CdBeTe2 (Pna2_1), carriers: holes by hybrid DFT (HSE06) -> minimum effective mass of holes over all directions at the HSE06 level 0.33 m₀, maximum effective mass of holes over all directions with the HSE06 hybrid functional 1.01 m₀, assured m*_DOS,h (HSE06) 0.45 m₀, valence band complexity factor N_v*K* from HSE06 0.9, assured valence-band Fermi surface complexity factor N_v*K* from HSE06 0.9, HSE06 minimum direct VB1–VB2 splitting near the VBM 0.06 eV